Simulation summary

Task: estimate the r2SCAN+D3(BJ) result for Ag1 C3 F1 La2 O9 in P-6m2.
Answer: static relative permittivity 10

Task: estimate the DFT-PBEsol result for ordered AlP0.4As0.6 in I-4m2.
Answer: static relative permittivity 11

Task: estimate the DFT-PBEsol result for Y2Au2S3O in Pm.
Answer: static relative permittivity 14

Task: estimate the r2SCAN+D3(BJ)-ATM result for Ag1 Au1 Ba1 F6 in C2 (remark: doubtful).
Answer: static relative permittivity 9